Computed values

An O atom (bonded to 3 In and 1 Zn; 3.37 Å from the defect) at an O vacancy holding one H (charge -1; as H on metal; the missing O was bonded to 2 In and 1 Zn; nearest metals In at 1.6 Å, In at 1.8 Å, Zn at 2.2 Å, Zn at 2.6 Å and In at 3.4 Å) in InGaZnO4 (amorphous, low density, 5.24 g/cm³) was studied in LAK on r2SCAN geometries (remark: such values missed their lab check; a learned potential made the glass; metals trap two of the electrons, and in HSE06 such forms are almost never as stable as charge +1; the sign means little, as η is near 1), where its ¹⁷O NMR quadrupolar coupling parameter C_Q equals -3.28 MHz.